Calculated properties

GGA-PBEsol run on Li4FeN2 (Immm) finished: formation energy from the elements = -0.31 eV/atom
HLE17 run on C₆H₇NO₃ (P2₁/m, No. 11), pressure: 6 GPa finished: conduction-band effective mass = 2.74 m₀
vdW-DF-cx run on Cu2HgSnSSe3 (Cm), -1.5% uniaxial strain along [001] finished: mean atomic volume = 24.3 Å^3/atom
r²SCAN run on TiNbGaC (P6̄m2, No. 187) finished: lattice constant a = 3.084 Å, cell length c = 13.54 Å, crystallographic density D_x = 6.625 g/cm3, average nearest-neighbor distance = 2.305 Å